DFT results

crystal, space group, case, method, remark, result, experiment
cubic Mg4Ag3Au, Im-3m, "neutral Mg-on-Au antisite, relative to the pure elements, supercell of 64 atoms", MACE-MPA-0 (machine-learned potential), -, formation energy E_f 1.21 eV, -
delta1-MoN(11-20) slab, -, film thickness 5.7 Å, PW91, doubtful: it includes the strain energy of another functional's geometry, surface energy 1.84 J m-2, -
monoclinic Mn3CoPt2Ni2, C2/m, -, revPBE, -, density of states within about 0.4 eV of the Fermi energy 1.012 states/eV per atom; spin polarization near EF -5.84 %; highest spin moment of any atom 3.253 Bohr magnetons, -
orthorhombic ordered AuBr0.25Cl0.75, Imm2, -, PBE+D3(BJ), -, "vL (polycrystal) 1.738 km/s; speed of sound (shear waves, polycrystal) 0.649 km/s; θD^el 74.57 K", -
tetragonal Al3P2As(1 0 0) slab, I-4m2, film thickness 5.9 Å, PBE, -, surface energy 0.88 J m-2, -
half-Heusler LuAuSn(1 1 0) slab, -, film thickness 7.0 Å, PBEsol, -, surface energy 1.41 J m-2, -
monoclinic ZnS, Cm, "I-for-S substitution (site 4 of 5), sublattice concentration 1/15", r2SCAN+SOC, doubtful: it includes the strain energy of another functional's geometry, substitution energy 3.17 eV, -
HfSiC2, P3m1, "Al substituting for Si (site 1 of 2), 1 in 18", r2SCAN, -, lattice parameter along the a axis 3.314 Å; c 11.05 Å; ⟨d⟩ from the doped site to its 4 NNs 2.093 Å; ΔV/V (per-atom volumes) 0.382 %, -
C40 NbSi2(0001) slab, P6_222, film thickness 6.6 Å, revPBE, -, density of states within about 0.2 eV of the Fermi energy 0.887 states/eV per atom, -
orthorhombic InBAl2Sb2P2, Pmm2, -, PBEsol, -, average volume per atom 22.8 Å³/atom, -
Al2PAs, P3m1, "(11-20) surface, 11.9 Å film", HSE06, -, ionization potential (IP) 5.94 eV, -
rock-salt NbC, Fm-3m, "(001) surface, 13.4 Å film", LDA, -, density of states within about 0.2 eV of the Fermi energy 0.345 states/eV per atom, -
WMoN2, P3m1, "neutral W vacancy (site 2 of 2), 32-atom cell, from the pure elements", PBEsol, -, formation energy E_f -0.81 eV, -
tetragonal MgH2(0 0 1) slab, -, film thickness 12.0 Å, r2SCAN, -, calculated direct band gap 4.712 eV, -
trigonal La2Y2Lu2O9, P3m1, "neutral interstitial Cu atom, 45-site supercell", r2SCAN, -, highest spin moment of any atom 0.053 Bohr magnetons, -
trigonal CdAs2O6(11-20) slab, P-31m, film thickness 9.8 Å, PBE, -, ionization potential (IP) 7.60 eV, -
PdTiMoS6, Cm, "sheet, 3 layers", r2SCAN+rVV10, doubtful, electron work function 5.81 eV, -
Sb2STe2, -, two-dimensional structure, HSEsol, doubtful, ionization potential (IP) 6.12 eV, -
SiGe5N8, Pm, "Ga substituting for Ge (site 5 of 5), 1 in 10", revPBE, doubtful, net spin magnetisation per cell 0.174 Bohr magnetons; highest spin moment of any atom 0.033 Bohr magnetons, -
monoclinic GaAl3PSb3(0 1 0) slab, Cm, film thickness 8.5 Å, PW91, -, ionization potential (IP) 4.84 eV, -
CuPt-ordered GaP0.5As0.5(11-20) slab, R3m, film thickness 8.0 Å, PBE, -, mean nearest-neighbour distance 2.379 Å; distance between the top and bottom atomic planes of the slab 6.658 Å; shortest interatomic contact 2.325 Å, -
rhombohedral TeO3, R-3c, -, PBE, -, calculated direct band gap 1.185 eV, -
Sc4Sb4SeS5Te6, -, sheet, r2SCAN, doubtful: it includes the strain energy of another functional's geometry, mixing enthalpy ΔH_mix with respect to Sc2Sb2Se3Te3 and Sc2Sb2S3Te3 in the same 2D structure -4.270 meV per atom, -
hexagonal TaWS4, P-6m2, "Fe-for-W substitution, sublattice concentration 1/4", PBE+D3(BJ), -, lattice parameter along the a axis 3.228 Å; c 11.90 Å; ⟨d⟩ from the doped site to its 6 NNs 2.339 Å; ΔV/V (per-atom volumes) -1.100 %, -
rhombohedral ordered KCl0.5I0.5(11-20) slab, R-3m, film thickness 4.5 Å, PET-MAD-S 1.6 (machine-learned potential), -, surface energy 0.21 J m-2, -
monoclinic WHfTi2O8, P2, -, r2SCAN, doubtful: it includes the strain energy of another functional's geometry, enthalpy of mixing ΔH_mix from the C222 end members WTi3O8 and WHf3O8 -15.70 meV per atom, -
orthorhombic ordered Ga0.6Al0.4As(1 0 0) slab, Imm2, film thickness 6.1 Å, LDA, -, electron affinity 4.93 eV, -
tetragonal Fe2B, -, "Co-for-Fe substitution, sublattice concentration 1/16", r2SCAN, -, lattice parameter along the a axis 5.088 Å; c 4.220 Å; ⟨d⟩ from the doped site to its 15 NNs 2.496 Å; ΔV/V (per-atom volumes) -0.485 %, -
orthorhombic LiSr2Ge3, Pnnm, "neutral Ge vacancy (4-fold site), relative to the pure elements, supercell of 48 atoms", PBEsol, -, formation energy E_f 1.71 eV, -
hexagonal ordered In0.5Ga0.5Se, P6_3mc, "two-dimensional structure, 4 ML", HSE06@PBE, -, calculated band gap 1.15 eV, -
brookite (TiO2), -, "(0 1 0) surface, film thickness 13.8 Å", PBEsol, -, electron affinity 5.48 eV, TiO2 (phase not stated): electron affinity 4.1 eV
trigonal ZrNbN2, P3m1, "neutral Nb-on-Zr antisite, relative to the pure elements, supercell of 36 atoms", PET-OMat-S (machine-learned potential), -, formation energy E_f 1.35 eV, -